Computed values

| compound | symmetry | system | theory | remark | result |
|---|---|---|---|---|---|
| BAl4As4Sb | I-4m2 | - | SCAN | - | hole mass (harmonic mean over directions) 0.368 m_e |
| CuAg3S2 | I41/a, tetragonal | -0.8% (001) biaxial strain | DFT (r2SCAN) | doubtful | hole mass (harmonic mean over directions) 0.706 m_e |
| Al5P2Sb3 | Imm2, orthorhombic | - | DFT (PBEsol) | - | hole mass (harmonic mean over directions) 0.287 m_e |
| Be4MgSSe4 | R3m, rhombohedral | - | DFT (PBEsol) | - | hole mass (harmonic mean over directions) 0.579 m_e |
| Sn2PtZrS8 | C2/m, monoclinic | - | DFT-LDA | - | hole mass (harmonic mean over directions) 0.888 m_e |
| Sr2S3 | P-1 | - | HISS | doubtful | hole mass (harmonic mean over directions) 0.999 m_e |
| double perovskite tricalcium tungstate | - | +1.5% (100) biaxial strain | DFT (r2SCAN) | doubtful | hole mass (harmonic mean over directions) 4.300 m_e |
| InAlGa6As7Sb | Cm, monoclinic | - | DFT (r2SCAN) | - | hole mass (harmonic mean over directions) 0.137 m_e |
| In2AlPAs2 | P3m1 | - | DFT (PBEsol) | - | hole mass (harmonic mean over directions) 0.095 m_e |
| C20H17ClN2O4 | P1 | at 2 GPa | SCAN | doubtful | hole mass (harmonic mean over directions) 2.988 m_e |
| In3Al2B3P8 | P222 | +1% biaxial strain in the (010) plane | MS-B86bl | - | hole mass (harmonic mean over directions) 0.273 m_e; energy relative to the unstrained cell 1.823 meV/atom; mean in-plane stress, positive in tension 1.604 GPa |
| AlGa2ScN4 | Pm, monoclinic | applied [100]–[010] shear of +2.25% | DFT-LDA | doubtful | hole mass (harmonic mean over directions) 0.696 m_e |
| CuAlSnSe4 | Imma | - | DFT (r2SCAN) | doubtful | hole mass (harmonic mean over directions) 0.586 m_e |
| LiSbSe2 | R-3m, rhombohedral | - | DFT (PBEsol) | - | hole mass (harmonic mean over directions) 0.659 m_e; shear modulus (Hill average) 26.52 GPa; Young's modulus (Hill average) 66.10 GPa; elastic constant C11 90.51 GPa; elastic constant C12 27.06 GPa |
| Cd2Zn3Te2O3 | P1 | - | r²SCAN+D3(BJ)-ATM | - | hole mass (harmonic mean over directions) 0.856 m_e |
| C14H4S12 | P-1 | +3% uniaxial strain along [010], other dimensions held | r²SCAN+D3(BJ) | doubtful: the cells may differ in a second way, such as a distortion that only some of them made, so their differences needn't come from the stated change | hole mass (harmonic mean over directions) 1.367 m_e; energy relative to the unstrained cell 1.360 meV/atom; uniaxial stress, positive in tension 0.625 GPa |